With r2SCAN, we obtain for Si2 Zr1 (Cmcm, No. 63) (C49, cell axes c < a < b, shear loading in the (010)[100] system with the other stress components held at zero) a d_min(Zr–Si) at peak stress (neighbor pairs of the unstrained lattice) of 2.68 angstrom, a maximum Zr–Si bond length at peak stress (bonds as defined in the unstrained crystal) of 3.38 angstrom, a smallest silicon–silicon separation at maximum stress between atoms that were neighbours at zero strain of 2.42 angstrom and a max. Si-Si interatomic distance at max. stress (zero-strain neighbor list) of 2.59 angstrom.